DFT (PBE) predicts that CuAlSSe (Cc) has a Cu–neighbour distance averaged over the 4 closest atoms of 2.386 Å.
DFT (r2SCAN) gives CoCu2S4 (Imma) a Cu–neighbour distance averaged over the 4 closest atoms of 2.291 Å.